SmFeO$_{3}$ (100) surface (Pnma, no. 62), 10.6 Å thick film | PBEsol (remark: doubtful) | workfunction: 4.62 eV
Sc$_{4}$ZrRh (110) surface (C2/m, no. 12), 9.4 Å thick film | PET-OMat-S (machine-learned potential) | surface energy σ: 1.36 J/m^2
Y6AgAuZn4 (I4/mmm) | r2SCAN+rVV10 | near-Fermi-level density of states (DOS, window half-width ≈ 0.4 eV): 0.680 states/eV per atom
La$_{2}$MnRh$_{4}$B$_{4}$ (C2/m, no. 12) | r²SCAN | ΔE$_{f}$: -0.67 eV atom⁻¹